First-principles data

Calculations on the (10-11) surface of Sr10O(PO4)6 (P-6) with DFT (r2SCAN) yield an E_surf of 0.83 J m⁻².

With r2SCAN+rVV10, we obtain for the (311) surface plane of Lu2MgSe4 (Fd-3m) an E_surf of 0.85 J m⁻².

With r2SCAN+rVV10, we obtain for the (001) surface of YInSe3 (Pnma) an E_surf of 0.36 J m⁻².

With DFT (r2SCAN), we obtain for the (40-3) surface plane of Fe8Co2Ga (C2/m) an E_surf of 2.41 J m⁻².